Computed values

MACE-MPA-0 (machine-learned potential) run on VTiTa4N6 (P-6) finished: bulk modulus = 280 GPa
r2SCAN run on diplatinum silicide (I4/mmm), +1% uniaxial strain along [001] finished: lattice constant a = 3.931 Å, lattice constant c = 6.020 Å, density = 14.93 g/cm³, mean distance to the nearest neighbour = 2.476 Å, shortest distance from Pt to its first shell of neighbours = 2.476 Å, longest distance from Pt to its first shell of neighbours = 3.010 Å; vs measured: unstrained Pt2Si (I4/mmm): density 16.268 g/cm³ (X-ray); unstrained Pt2Si (α, ZrH2 type, I4/mmm): a = 3.933, c = 5.91 Å (at 34 at.% Si)